{"compound": "HfO2 (hafnium(IV) oxide)", "system": "Hf recoil, baddeleyite structure, monoclinic, a < b < c, β = 99°, O coordination 7, 192 atoms at 0 K, recoil vector about 3° from [001], angle to nearest bond 31°, passing the O atom 1.8 Å ahead at a distance of 1.1 Å", "method": "r²SCAN molecular dynamics", "peak kinetic energy of any non-PKA atom (11.9 eV recoil) [eV]": 1.0, "peak kinetic energy of any non-PKA atom (14.3 eV recoil) [eV]": 1.1, "peak kinetic energy of any non-PKA atom (17.2 eV recoil) [eV]": 1.3, "peak kinetic energy of any non-PKA atom (20.6 eV recoil) [eV]": 1.7, "peak kinetic energy of any non-PKA atom (24.8 eV recoil) [eV]": 2.1, "peak kinetic energy of any non-PKA atom (29.7 eV recoil) [eV]": 2.6}